Calculated properties

1. Cr2Ge (space group P-3m1, No. 164): r2SCAN meta-GGA formation energy 0.06 eV per atom
2. InIrO (space group P-3): r2SCAN meta-GGA formation energy -0.97 eV per atom
3. GaCrMoTe4 (space group P-1): r2SCAN+rVV10 formation energy -0.22 eV per atom
4. CrLa2O6 (space group P-1, No. 2): r2SCAN meta-GGA formation energy -3.03 eV per atom